First-principles data

When orthorhombic Sn2Cd3SSe4 [Imm2] is calculated with DFT-PBEsol, the formation energy is -0.4 eV/atom.

When TaMoInC [P-3m1] is calculated with DFT-PBEsol, the density of states within about 0.2 eV of the Fermi level is 0.518 states/eV per atom, the shear modulus (Hill average) is 96.40 GPa, the Young's modulus (Hill average) is 246.4 GPa, the elastic constant C11 is 294.8 GPa, the elastic constant C12 is 98.51 GPa and the elastic constant C13 is 145.1 GPa.

When trigonal TiV2SiC4 [P3m1] is calculated with hybrid DFT (HSE06), the theoretical band gap is 0.0 eV.

We ran SevenNet-l3i5 (machine-learned potential) on orthorhombic HfZr2MoN4 [Pmmm] and found that its volume is 12 Å³/atom.